{"formula": "the gas-phase reaction Ru(C2H5)Cp(CO)2 + SiCl(OSiH3)3 → Ru(C2H5)Cl(CO)2 + Si(OSiH3)3(cyclo[CHCHCHCHCH])", "case": "second reactant: a molecular model of a chloride; surface modeled: silica", "xc": "ωB97X-D3(BJ)", "length of the first reactant's ruthenium–carbon bond undergoing reaction [Å]": 2.25, "Mayer bond order of the reacting Ru-C bond in the first reactant": 1.82, "q_Hirshfeld(Ru) in the first reactant [e]": 0.33, "d(Si–Cl) of the reacting bond in the second reactant [Å]": 2.06, "MBO(Si–Cl) for the reacting bond in the second reactant": 1.12, "Hirshfeld atomic charge of Si at the reaction center in reactant 2 [e]": 0.57}
{"formula": "product complex of the gas-phase protolysis Ru(EtCp)(dmpd) + HI → Ru(dmpd)I + EtCpH", "case": "singlet; EtCpH: 1-ethylcyclopentadiene, dmpd: 2,4-dimethylpentadienyl", "xc": "ωB97X-D3(BJ)", "Ru–C distance (bond broken in the reaction) [Å]": 2.14, "MBO of the Ru–C bond that breaks in the reaction": 2.30, "H–I distance (bond broken in the reaction) [Å]": 2.70, "MBO of the H–I bond that breaks in the reaction": 0.00, "Ru–I distance (bond formed in the reaction) [Å]": 2.69, "Mayer bond order of the Ru–I bond formed in the reaction": 0.87}